Calculated properties

crystal	space group	case	method	remark	hole eff. mass (directional harmonic avg.) [m0]
C$_{10}$H$_{11}$NTe	#2	P = 2 GPa	r2SCAN+D3(BJ)	-	2.141
mercuric fluoride	#62	-	GLLB-SC	doubtful	2.616
W3Se2Te4	P3m1	-0.8% uniaxial strain along [1-100]	SCAN	-	0.610
GeCO$_4$	#82	-	DFT-r2SCAN	doubtful	4.125
PbCdSSe	Cm	on the lattice of PbHgSSe	DFT-PBEsol	-	0.313
Mo$_2$ZrSe$_8$	#164	-	r2SCAN+D3(BJ)	-	0.504
Al$_3$InBN$_5$	#160	-	TASK	-	0.734
Nb2Co2GaP	I-42d	-	DFT-PBEsol	-	0.333